Simulation summary

Formula, Space group, Method, Volume per atom [Å3/atom]
rhombohedral LaInSe₂, "R3̄m, rhombohedral", optPBE-vdW, 32.6
monoclinic Nb₅Ag, "P2/m, monoclinic", PET-MAD-S 1.6 (machine-learned potential), 17.9